Calculated properties

Compound	Symmetry	Case	Theory	Remark	Result
cubic InAl3P4	P-43m	interstitial Ti (Ti_{i}), alloy with ordered site occupancies	G0W0 from r2SCAN + r2SCAN relaxation energies	a lower state may be missing; less sure for a partly filled d or f shell; a charge may not be stable; an unsure finite-size correction; the host's gap may be too narrow; not converged with the cell's size; not checked against measurements	transition level above valence band (+4/+3) 0.35 eV
cubic NiSi2 (nickel disilicide)	Fm-3m	Ge at the Ni position (Ge_{Ni})	DFT-r2SCAN	not checked against measurements	solution energy (against bulk Ge and bulk Ni) 4.35 eV
Mo at the Ir/TiN coincidence phase boundary with (111) planes facing each other and N-terminated TiN	-	1.02 nm² of interface per solute atom, surface cell ratio 16:13, relative rotation 13.9°, residual TiN strain 0.8% / 0.8%	DFT-r2SCAN	not checked against measurements; an idealized interface, with no sites tried inside the TiN	free-surface segregation energy from a substitutional site in bulk Ir (negative if bound) (solute on the TiN fracture surface) 0.85 eV
bare Ni(111)	-	Cl atom (bonded to 3 Ni of the surface) of reacted MoO2Cl2 (split into ClMoO2 (on Ni) and Cl (on Ni)), coverage 1.20 per nm²	r2SCAN ΔSCF on r2SCAN+rVV10 geometries	its lab check passed, but had no case like this; other products may be lower	core-level Cl 2p3/2 binding energy (from the Fermi level, calibrated to one measured line) 198.61 eV
elementary step Ti(CH3)Cl3* → TiCl3* + CH3* on the Si-terminated C54-TiSi2(111) slab bearing 17.6 H per nm²	-	in-plane cell area 1.36 nm²	harmonic transition-state theory on rev-vdW-DF2	this method missed its lab check on clean surfaces' barriers; the layer has a lower arrangement that the search missed; the barrier may be far too high, as the path may not begin at the reactant's lowest pose; the surface itself rearranges; the layer rearranges into a higher form than its reference, and a lower one may exist; the search may have missed a lower arrangement of the layer; may include a further rebuilding of the surface; only an estimate, as no saddle converged; may be too fast, as any rise to the separated fragments isn't counted	log10 of the reaction probability per collision from the gas (300 °C, if the layer doesn't block it) -7.2
Hf-site Zn near the a-HfO2/a-InGaZnO4 interface	-	1.3 Å deep in the a-HfO2 layer measured from interface 2, bonded to 6 O	DFT-r2SCAN	one site in one model; shallow levels aren't counted; includes a wider rearrangement of the stack	stable charge with the Fermi level at the VBM of amorphous InGaZnO4 2 e; stable charge with the Fermi level at the CBM of amorphous InGaZnO4 -2 e
initially bare α-Al2O3(1-102), after replacing 12.3 O per nm² by S	-	surface area of 1.22 nm² per cell	rev-vdW-DF2//r2SCAN+rVV10	a rebuilt layer, which a real surface needn't reach	shift of the vacuum level from the unmodified surface (against the potential deep in the slab) 1.80 eV
O vacancy near the o-Hf0.5Zr0.5O2(100)/a-Al2O3 interface	-	5.9 Å into the orthorhombic Hf0.5Zr0.5O2 from interface 1, at a site bonded to 1 Hf + 2 Zr, Fermi level at the VBM of orthorhombic Hf0.5Zr0.5O2, against O2 molecules	HISS	one site in one model; not checked against measurements	formation energy (charge +1) 2.01 eV; formation energy (charge 0) 6.81 eV; formation energy (charge -1) 12.65 eV; formation energy (charge -2) 18.43 eV
wurtzite AlN	P63mc	Sc on Al's site next to Ti on Al's site, charge -1, spin 1, about Cs symmetry	r2SCAN on HSE06 geometries	-	net spin on all the Al atoms 0.16 electrons; net spin on all the N atoms 0.26 electrons; net spin on all the Sc atoms 0.23 electrons; net spin on all the Ti atoms 1.36 electrons
[Mg(C4H3O6)(H2O)4]- in aqueous media	-	octahedral, singlet, ligand bound by 1 alcohol O and 1 alcohol OH, protonated at coordinated alcohol O; ligand, in any protonation state: L-tartrate	ωB97M-V/SMD//B3LYP-D4 with no outer waters	-	HOMO energy -8.639 eV; LUMO energy (may be a diffuse state) 0.564 eV; continuum solvation energy -563.5 kJ/mol; dipole moment (about the center of mass) 32.28 D
β-gallia	-	Re at the Ga position (Re_{Ga}), charge +1, spin 3/2, on the Ga site with 6 O at a mean 2.00 Å, about Cs symmetry, nucleus: Ga with 4 O at 1.82 to 1.89 Å, 3.37 Å from the atom with the most spin	DD-PBE0 on HSE06 geometries	the isotropic part lacks core polarization	isotropic ⁶⁹Ga hyperfine coupling a 16.1 MHz; axial ⁶⁹Ga hyperfine coupling b (A∥ = a + 2b) 1.09 MHz
cubic Au (gold)	Fm-3m	N–vacancy complex, N coordinated by 3 Au, vacancy formation energy included, N from NH3 releasing H2	PBEsol on rescaled r2SCAN geometries	not checked against measurements	solution energy (without zero-point energy) 5.24 eV; solution energy (with zero-point energy from r2SCAN) 4.81 eV
gas-phase protolysis Sc(Me-amd)Cp2 + CH3OH → Sc(Me-amd)(CH3O)Cp + CpH	-	Me-amd: N,N'-dimethylacetamidinate	ωB97X-D3(BJ)	-	Sc-C distance (reacting bond in the first reactant) 2.47 Å; Sc-C Mayer bond order (reacting bond in the first reactant) 1.74; Hirshfeld charge on the Sc in the first reactant 0.42 e; H-O distance (reacting bond in the second reactant) 0.96 Å; H-O Mayer bond order (reacting bond in the second reactant) 0.98
uncovered GaAs(110)	-	band of the rock of CH3 bonded to N (mixed with the umbrella of CH3 bonded to Si; the higher in wavenumber of 2 such; one mode per cell) at the reacting site after the step SiMe3(NMe2) → SiMe3* + NMe2*, in-plane cell area of 1.4 nm²	rev-vdW-DF2	the product may have lower forms	harmonic wavenumber 1226 cm-1
amorphous indium zinc oxide with an atomic In:Zn ratio of 1:2	-	O atom (bonded to 1 In and 2 Zn; 3.76 Å from the defect) at an O vacancy (charge 0; the missing O was bonded to 5 Zn; nearest metals Zn at 1.7 Å, Zn at 1.8 Å, Zn at 2.0 Å, Zn at 2.1 Å and Zn at 2.5 Å)	HSE06 on r2SCAN geometries	such values missed their lab check; a learned potential made the glass; it may ionize in a larger cell	quadrupole coupling C_Q of ¹⁷O 4.35 MHz
cubic Mo (molybdenum)	Im-3m	decohesion at a (100) layer of yttrium atoms substituting for molybdenum, 2.52 Y atoms/nm² (1 per 4 primitive surface cells), charge-neutral supercell, cleaved between atomic layers 1.58 Å apart	DFT-r2SCAN	not checked against measurements; r2SCAN probably overstates the clean faces' magnetism	relaxed work of separation (both faces together) 5.41 J/m²
wet-chemical scission of the organosilicate low-k model compound Si(CH3)2(OH)–OSiH3 at its Si–O bond by HF combined with H3PO4 in aqueous medium	-	microsolvated by 3 additional H2O, c(preassociated etchant) = 1 mol/L, associative path	ωB97M-V/SMD//B3LYP-D4	this method missed its lab check	Gibbs energy of the reactant complex relative to the separated reactants (25 °C) 14.6 kJ/mol; Gibbs energy of the first transition state relative to the separated reactants (Si-F forms and 2 H transfers, 25 °C) 74.2 kJ/mol; Gibbs energy of the intermediate relative to the separated reactants (adduct, 25 °C) 46.0 kJ/mol; Gibbs energy of the second transition state relative to the separated reactants (Si-O breaks and 2 H transfers, 25 °C) 67.5 kJ/mol; Gibbs energy of the product complex relative to the separated reactants (25 °C) 6.4 kJ/mol
reaction NiCp(NO)* → Ni(Cp)* + NO* on Ni-terminated δ-Ni2Si(100) (axes b < a < c) precovered with 5.7 CH3 per nm²	-	in-plane cell area 1.05 nm²	harmonic transition-state theory on RPBE//rev-vdW-DF2	the layer rearranges into a higher form than its reference, and a lower one may exist; DFT didn't follow the whole path; may be too fast, as any rise to the separated fragments isn't counted; the reactant is unbound in this method, so this means little	log10 of the forward rate constant in s⁻¹ (200 °C) 7.9; log10 of the forward rate constant in s⁻¹ (300 °C) 8.9; log10 of the forward rate constant in s⁻¹ (400 °C) 9.6
CH2OH adsorbed on Ru(0001) precovered with 1.9 chd per nm²	-	1.59 nm² cell, chd: 1,3-cyclohexadiene	optB88-vdW//rev-vdW-DF2	the same calculation in rev-vdW-DF2 missed its lab check on clean surfaces; the clean surface's cell may differ in width	change in adsorption energy from the clean surface (positive if weaker) 0.15 eV
O vacancy plus H close to the interface between orthorhombic-phase Hf0.5Zr0.5O2(100) and amorphous SiO2	-	3.0 Å from interface 1, on the orthorhombic Hf0.5Zr0.5O2 side	DFT-HSE06	one site in one model; the passivant doesn't stay bonded at the defect	net spin moment (charge state +2) 1 μB; length of the H atom's shortest bond, to O (charge state +2) 0.969 Å; intrinsic atomic orbital (IAO) charge of the H atom (charge state +2) 0.33 e; largest Hirshfeld spin of one atom, on Hf (charge state +2) 0.28 μB
A-type lanthanum(III) oxide	-	N at the O position (N_{O}), total magnetization (μB): 0 for q = +1, 1 for q = 0, metastable minimum for q = +1	HISS	one charge is never the lowest (negative U); a lower electronic state was found	mass-weighted displacement ΔQ between the charge states (+1/0) 2.95 amu^½ Å; largest displacement of an atom between the charge states (+1/0) 0.11 Å
amorphous gallium zinc oxide with an atomic Ga:Zn ratio of 5:1	-	H atom (neighbours Ga at 1.70 Å (which has 4 O), Zn at 1.72 Å (4 O); nearest O at 2.45 and 2.52 Å) at an O vacancy with one H 2.4 Å away (charge -1; as H on metal; the missing O was bonded to 3 Ga; the metals nearest to the vacant site are Ga at 1.5 Å, Ga at 1.7 Å, Ga at 2.1 Å, Ga at 3.1 Å and Zn at 3.4 Å)	HSE06 on r2SCAN geometries	such values missed their lab check, which had only other elements; a learned potential made the glass; metals trap two of the electrons; the sign means little, as η is near 1	quadrupole coupling C_Q of ²H 0.045 MHz; field-gradient asymmetry η 0.90
H3PO4-induced splitting of SiF3-N(CH3)2 (SiCN model cluster) at its Si–N bond under aqueous conditions	-	associative attack at 1 molar etchant, with 3 more water molecules included explicitly	PBE0-D3(BJ)/SMD//B3LYP-D4	this method missed its lab check; another path, with a much lower barrier, may be taken instead; rough, as its top isn't a saddle; ωB97M-V's Si-N barriers are far below those from measured etch rates	Gibbs energy barrier at 25 °C (largest rise from the reactants or any minimum reached first) 63.5 kJ/mol; log10 of the Eyring rate per bond in s⁻¹ (25 °C, 1 mol/L of etchant) 1.7
cubic CoAl (cobalt monoaluminide)	Pm-3m	unsupported nanowire of diameter 1.47 nm with its axis along [111], made, 74-atom Al37Co37 repeat unit, axial transport at 300 K, atomic-sphere projection	DFT-PBEsol	functionals differ widely on its moments; the k-mesh may miscount a channel	share of the ballistic conductance (on the undercoordinated atoms) 65.0 %